Simulation summary

Compound  Symmetry  System  Functional  Remark  Result
BiZn2AlTe2  P3m1  -  r2SCAN+rVV10  -  B_0 49 GPa
TaFeAs  F-43m  temperature: 300  Boltzmann equation in r2SCAN  -  BTE-calculated mean phonon thermal conductivity κ_ph at 300 K using the r²SCAN functional 28.19 W/m-K; minimum over directions of the lattice thermal conductivity κ_l at 300 K from r2SCAN Boltzmann transport 28.19 W/m-K; κ_L anisotropy (max/min) at 300 K from the r²SCAN phonon BTE 1.00; average phonon linewidth-to-frequency ratio at 300 K from the Boltzmann transport equation with r2SCAN 0.50 %; fraction of the phonon thermal conductivity carried by interband tunneling at 300 K (r2SCAN BTE) 0.00 %
intermetallic MnCoIr4Al2  P4/mmm  -  r2SCAN  -  formation energy from the elements -0.60 eV atom⁻¹
CuBe2BS4  Pmn2_1  -  r2SCAN  -  clamped-ion dielectric permittivity ε(∞) 6.13; minimum optical phonon frequency at q = 0 99 cm-1; frequency of the highest optical mode at the Γ point (LO–TO splitting included) 713 cm-1; mean polar phonon frequency 554 cm-1
zinc gallium aluminum oxide (ZnGaAlO4)  Imma  (121) facet  r2SCAN  may be polar  surface energy σ 1.73 J m-2
platinum tin sulfide (PtSnS3)  Pnma  -  r2SCAN+rVV10  -  formation energy from the elements -0.44 eV atom⁻¹
molybdenum ruthenium silicide (MoRuSi)  Pnma  -  r2SCAN  -  magnetic moment 0.00 μB/atom
intermetallic NaHg6Zn  I-42m  -  r2SCAN+rVV10  -  middle principal plasma frequency normalised by the highest 1; total solar absorptance of a smooth, flat surface 27 %; visible light transmittance of a film 10 nm thick 23 %; −ε′/ε″ (633 nm) 0.77; optical reflectance for 633 nm light 70 %; polarised reflectance contrast ΔR at 633 nm 3 points
GeSeS  I2_12_12_1  -  Meep, on r2SCAN with the gap of HSE06  -  wire-grid polarisation extinction ratio for 193 nm light 27.1 dB; wire-grid transmittance T at λ = 193 nm 28 %
copper tungstate  P2_1/c  -  r2SCAN+U  the magnetic order is undecided  magnetic moment 0.17 μB/atom
PdTe2Cl6  P-1  -  r2SCAN+rVV10  -  crystal density 3.79 g/cc; E_hull (compound itself excluded from the hull) 46 meV/atom; E_coh 2.62 eV atom⁻¹
Ni5O7  C2/m  -  r2SCAN+U  -  mean atomic volume 10.0 Å³/atom
yttrium copper platinum oxide (YCuPt2O6)  Cmmm  -  r2SCAN+U  -  modulus of rigidity (G) 60 GPa; E-modulus 164 GPa
zirconium tin selenide (ZrSn2Se4)  Pbam  (120) facet  r2SCAN+rVV10  -  surface energy σ 0.23 J m-2
zirconium tungstate(20-1) surface  C2/c  -  r2SCAN  perhaps lowered by a distortion  surface energy σ 0.78 J m-2
copper oxyselenite  C2/m  -  r2SCAN+U  -  formation energy from the elements -0.80 eV atom⁻¹